Calculated properties

We ran ωB97X-D3(BJ) on the product complex of the gas-phase silylation Nb(N(CH3)2)5 + Si2H6 → Nb(N(CH3)2)4(SiH3) + SiH3N(CH3)2 (singlet) and found that its Nb-N distance (bond that the reaction breaks) is 4.38 Å, its Nb-N Mayer bond order (bond that the reaction breaks) is 0.00, its Si-Si distance (bond that the reaction breaks) is 3.82 Å, its Si-Si Mayer bond order (bond that the reaction breaks) is 0.00, its Nb-Si distance (bond that the reaction forms) is 2.61 Å and its Nb-Si Mayer bond order (bond that the reaction forms) is 0.96.